Computed values

HSE06 on r²SCAN geometries run on amorphous indium gallium oxide with an atomic In:Ga ratio of 1:1, Ga atom (bonded to 4 O; 3.04 Å from the defect) at an O vacancy holding one H (charge -1; as H on metal; the missing O was bonded to 1 In and 3 Ga; nearest metals In at 1.5 Å, Ga at 1.7 Å, Ga at 2.1 Å, Ga at 2.7 Å and Ga at 3.0 Å) (remark: such values missed their lab check; a learned potential made the glass; metals trap two of the electrons, and in HSE06 such forms are almost never as stable as charge +1; includes a lasting rearrangement of the glass) finished: C_Q (e²qQ/h) of ⁷¹Ga = 14.9 MHz
LAK on r²SCAN geometries run on amorphous gallium zinc oxide with an atomic Ga:Zn ratio of 5:1, Ga atom (bonded to 4 O; 3.32 Å from the defect) at an O vacancy holding one H (charge -1; as H on metal; the missing O was bonded to 3 Ga; nearest metals Ga at 1.5 Å, Ga at 1.5 Å, Ga at 1.8 Å, Ga at 3.3 Å and Ga at 3.5 Å) (remark: such values missed their lab check; a learned potential made the glass; metals trap two of the electrons) finished: C_Q (e²qQ/h) of ⁷¹Ga = 27.1 MHz